First-principles data

HSE06 gives a neutral W vacancy in Ta3W (R-3m) (32-atom cell, W-rich) (remark: doubtful: it includes the strain energy of another functional's geometry) an E_form of 4.16 eV.
TM predicts that PtHfSi (P2_1/m) has a DOS near EF (about ±0.4 eV) of 0.278 states/eV per atom.
LDA predicts that a neutral Si-on-Ge antisite defect (Si_Ge) (site 2 of 2) in Sn5Ge2Si5 (P3m1) (36-site supercell) has a DOS near EF (about ±0.4 eV) of 0.118 states/eV per atom.
PET-OMAD-S (machine-learned potential) predicts that Pt2Zn4AlSi (P-6m2) has an E_form of -0.45 eV atom⁻¹.
PBEsol+SOC predicts that the (110) Cr3W surface (Fm-3m) (slab thickness = 6.2 Å) (remark: doubtful) has a DOS near EF (about ±0.2 eV) of 1.121 states/eV per atom and a highest spin magnetic moment among all atomic sites of 0.000 μ_B.
HISS predicts that the (010) IrYGe surface (Pnma) (slab thickness = 4.3 Å) has a calculated bandgap of 0.00 eV.
PBEsol predicts that Ta3Al2C (P4132) has an E_form of -0.48 eV atom⁻¹.
r2SCAN predicts that a Ge dopant on an Al site (Ge_Al) in Al3RhHf2 (R-3m) (dopant: Ge, 16.7%) has a DOS near EF (about ±0.4 eV) of 0.660 states/eV per atom.